Simulation summary

With r2SCAN meta-GGA, we obtain for a-Hf25.8Al9.1O65.2 (remark: a learned potential made the glass) a static dielectric constant of 16.260.

With r2SCAN+rVV10, we obtain for a-Al21.8Hf19.3O34.2N24.7 (remark: a learned potential made the glass) a density of 6.90 g/cm^3.

With r2SCAN+rVV10, we obtain for a-(SiO2)0.635(TiO2)0.26(Al2O3)0.042(ZrO2)0.062 (remark: a learned potential made the glass) an ion-clamped dielectric constant of 2.89 and a static dielectric constant of 7.05.

Calculations on amorphous gallium-tellurium (18 at.% Ga and 82 at.% Te) with r2SCAN+rVV10 (remark: a learned potential made the glass) yield a density of 5.520 g/cm^3, a modulus of elasticity of 20.748 GPa, a mean coordination number ⟨r⟩ of 2.707, an average bond distance of 2.742 angstrom and a formation energy per atom of -0.068 eV/atom.

With r2SCAN+rVV10, we obtain for a-Zr13.1Al9.5La9.5Ti4.4O63.5 (remark: a learned potential made the glass) an ion-clamped dielectric constant of 4.14 and a static dielectric constant of 20.0.

With r2SCAN+rVV10, we obtain for a-Al25.6La7.2Y7.2O60 (remark: a learned potential made the glass) a Cahill minimum lattice thermal conductivity at 300 K of 1.1 W m-1 K-1, a high-temperature limit of the Cahill-Pohl minimum thermal conductivity of 1.3 W m-1 K-1, a longitudinal sound velocity vl of 6.22 km/s and a transverse elastic wave velocity of 3.30 km/s.

Calculations on the point defect Se(Si) in a-SiO2 (averaged over sites) with HSE06 hybrid DFT (remark: this method missed its lab check; a learned potential made the glass; HSE06 spreads holes too much in silica) yield a vertical transition level (-1 → 0) relative to the valence band maximum of 3.14 eV and a vertical transition level (-1 → 0), depth below the conduction band minimum of 4.35 eV.

With a learned potential, we obtain for a-Si26.4Y4.9Al3.5O65.3 a density of 2.622 g/cm^3, a number density of 68.279 atoms/nm³ and an average cation coordination number of 4.296.

Calculations on amorphous Al54La46 oxide with r2SCAN+rVV10 (remark: a learned potential made the glass) yield a vibrational specific heat (harmonic, T = 500 K) of 0.536 kJ/(kg K) and a vibrational specific heat (harmonic, T = 600 K) of 0.556 kJ/(kg K).

With r2SCAN+rVV10, we obtain for a-Ga33Si5.8O61.2 (remark: a learned potential made the glass) an ion-clamped dielectric constant of 3.35 and a static dielectric constant of 10.6.

Calculations on electrons trapped by the film itself in a-Al2HfO5 with HSE06 hybrid DFT (remark: this method missed its lab check; a learned potential made the glass; only 2 of 6 sites gave a value) yield a trap level σ over sites (vertical transition -1 → -2, energies from Ev) of 0.03 eV.

With r2SCAN+rVV10, we obtain for a-Si32.9B3.7O47.6N15.9 (remark: a learned potential made the glass) an ion-clamped dielectric constant of 2.50 and a static dielectric constant of 4.57.

Calculations on amorphous arsenic-selenium (31 at.% As and 69 at.% Se) with r2SCAN+D3 (remark: a learned potential made the glass) yield a formation energy per atom of -0.005 eV/atom.

With r2SCAN meta-GGA, we obtain for amorphous Al63Zr37 oxide (remark: a learned potential made the glass) a static dielectric constant of 14.033.

Calculations on amorphous Sb38S24Te24Se14 with r2SCAN+rVV10 (remark: a learned potential made the glass; this method failed its lab check; its conductivities tend to be low) yield a thermal conductivity at 600 K from Allen-Feldman theory of 0.175 W m-1 K-1.

With r2SCAN with HSE06's shift, we obtain for amorphous As15Ge13Se72 (remark: a learned potential made the glass; this method failed a lab check: Tauc gap, between like materials) a calculated band gap energy by the Tauc method of 1.785 eV.

Calculations on Cl on O's site in amorphous Ga2O3 (mean over sites, Fermi level at the valence band's top, against Cl2 molecules and O2 molecules) with HSE06 hybrid DFT (remark: this method failed its lab check; a learned potential made the glass; the carrier often lies away from the defect) yield a formation energy for q = -1 of 7.23 eV.

Calculations on a-Al26.8Pb10.3Si4.1O58.8 with r2SCAN+rVV10 (remark: a learned potential made the glass) yield an ion-clamped dielectric constant of 3.26 and a static dielectric constant of 11.5.

Calculations on amorphous germanium-tellurium-selenium (26 at.% Ge, 22 at.% Te and 52 at.% Se) with r2SCAN+rVV10 (remark: a learned potential made the glass; this method failed its lab check; its conductivities tend to be low) yield an AF thermal conductivity at 300 K of 0.126 W m-1 K-1 and a thermal diffusivity κ/(ρc) at 300 K of 0.104 mm²/s.

With r2SCAN meta-GGA, we obtain for a-Ni5WB4 (remark: a learned potential made the glass) a density of 9.37 g/cm^3.

With r2SCAN+rVV10, we obtain for a-Si20B19.2O45N15.8 (remark: a learned potential made the glass) an average Born effective charge of B of 2.06 e, an average Born effective charge of N of -1.90 e, an average Born effective charge of O of -1.65 e and an average Born effective charge of Si of 3.25 e.

With r2SCAN+rVV10, we obtain for a-Zn33.9Hf10.7O55.4 (remark: a learned potential made the glass; this method failed its lab check; its conductivities tend to be low) a thermal conductivity at 100 K from Allen-Feldman theory of 0.425 W m-1 K-1, a thermal conductivity at 150 K from Allen-Feldman theory of 0.551 W m-1 K-1, a thermal conductivity at 200 K from Allen-Feldman theory of 0.638 W m-1 K-1, a thermal conductivity at 250 K from Allen-Feldman theory of 0.699 W m-1 K-1, a thermal conductivity at 400 K from Allen-Feldman theory of 0.792 W m-1 K-1 and a thermal conductivity at 500 K from Allen-Feldman theory of 0.819 W m-1 K-1.

Calculations on amorphous germanium-silicon-antimony-sulfur (50 at.% Ge, 6 at.% Si, 14 at.% Sb and 30 at.% S) with r2SCAN+rVV10 (remark: a learned potential made the glass) yield a vibrational specific heat (harmonic, T = 100 K) of 0.227 kJ/(kg K), a vibrational specific heat (harmonic, T = 150 K) of 0.287 kJ/(kg K), a vibrational specific heat (harmonic, T = 200 K) of 0.320 kJ/(kg K), a vibrational specific heat (harmonic, T = 250 K) of 0.340 kJ/(kg K), a vibrational specific heat (harmonic, T = 300 K) of 0.352 kJ/(kg K) and a vibrational specific heat (harmonic, T = 400 K) of 0.366 kJ/(kg K).

With r2SCAN+rVV10, we obtain for a-SiC:H (34 at.% Si, 52 at.% C and 14 at.% H, ρ = 2.204 g/cm³) (remark: a learned potential made the glass) a Cahill minimum lattice thermal conductivity at 300 K of 1.5 W m-1 K-1, a high-temperature limit of the Cahill-Pohl minimum thermal conductivity of 2.2 W m-1 K-1, a longitudinal sound velocity vl of 9.16 km/s and a transverse elastic wave velocity of 5.59 km/s.

With r2SCAN meta-GGA, we obtain for amorphous molybdenum-tantalum-silicon alloy (50 at.% Mo, 18 at.% Ta and 32 at.% Si) (remark: a learned potential made the glass) a 300 K resistivity by the Kubo-Greenwood (KG) method of 174 μΩ-cm.

With r2SCAN+rVV10, we obtain for a-Zr23.1Sr15.4O61.5 (remark: a learned potential made the glass; this method failed its lab check; its conductivities tend to be low) an AF thermal conductivity at 300 K of 0.793 W m-1 K-1 and a thermal diffusivity κ/(ρc) at 300 K of 0.356 mm²/s.

Calculations on amorphous Si85Sr15 oxide with r2SCAN+rVV10 (remark: a learned potential made the glass) yield a vibrational specific heat (harmonic, T = 100 K) of 0.256 kJ/(kg K), a vibrational specific heat (harmonic, T = 150 K) of 0.386 kJ/(kg K), a vibrational specific heat (harmonic, T = 200 K) of 0.494 kJ/(kg K), a vibrational specific heat (harmonic, T = 250 K) of 0.583 kJ/(kg K), a vibrational specific heat (harmonic, T = 300 K) of 0.658 kJ/(kg K) and a vibrational specific heat (harmonic, T = 400 K) of 0.772 kJ/(kg K).

Calculations on amorphous Si55C45 at 2.680 g/cm³ with r2SCAN with HSE06's shift (remark: a learned potential made the glass; this method failed a lab check: refractive index) yield a refractive index at 633 nm of 3.172.

Calculations on a-Hf30.1Mg4.9O65 with r2SCAN with HSE06's shift (remark: a learned potential made the glass) yield a calculated band gap energy by the Tauc method of 5.474 eV and a refractive index at 633 nm of 2.062.

With r2SCAN+rVV10, we obtain for amorphous Sn54Zn46 oxide (remark: a learned potential made the glass) a density of 6.28 g/cm^3.

Calculations on a-Si15.2Ba11.2Pb8.8Te4.8O60 with r2SCAN+rVV10 (remark: a learned potential made the glass) yield a vibrational specific heat (harmonic, T = 100 K) of 0.182 kJ/(kg K), a vibrational specific heat (harmonic, T = 150 K) of 0.240 kJ/(kg K), a vibrational specific heat (harmonic, T = 200 K) of 0.283 kJ/(kg K), a vibrational specific heat (harmonic, T = 250 K) of 0.317 kJ/(kg K), a vibrational specific heat (harmonic, T = 300 K) of 0.343 kJ/(kg K) and a vibrational specific heat (harmonic, T = 400 K) of 0.381 kJ/(kg K).

With r2SCAN+rVV10, we obtain for a-Ta26Sc3.6O70.4 (remark: a learned potential made the glass) a density of 7.29 g/cm^3.